Calculated properties

Task: estimate the r²SCAN + SOC result for Co2Se (Cmcm, #63).
Answer: magnetic anisotropy energy density 0.31 MJ/m³, magnetic anisotropy ΔE 0.045 meV per magnetic atom, magnetic anisotropy field HK 0.96 T, dimensionless magnetic hardness (κ) 0.77 and theoretical limit of the magnetic energy product (BH)_max 127 kJ/m³

Task: estimate the r²SCAN + SOC result for Na2FeReO6 (R-3).
Answer: magnetic anisotropy energy density 0.070 MJ/m³ and magnetic anisotropy ΔE 0.048 meV per magnetic atom

Task: estimate the r²SCAN + SOC result for BiCrGeO6 (P4_2nm, #102).
Answer: magnetic anisotropy energy density -0.11 MJ/m³ and magnetic anisotropy ΔE -0.068 meV per magnetic atom

Task: estimate the r²SCAN + SOC result for MnFePd4 (Cmmm, #65).
Answer: magnetic anisotropy energy density 0.35 MJ/m³ and magnetic anisotropy ΔE 0.095 meV per magnetic atom